{"formula": "freestanding ZnO thin film with (0001) orientation and 7 cation layers derived from the wurtzite structure (P63mc)", "case": "2×2 cell of 36 Å², terminated by 2 OH⁻ (positive face) and 2 H⁺ (negative face), with 1 Zn replaced by Ca in the surface cation layer at the negative face", "xc": "PBEsol on r2SCAN+rVV10 geometries", "remark": "not checked against measurements", "solution energy (taking up rock-salt CaO and giving off wurtzite ZnO) [eV per Ca]": 0.492}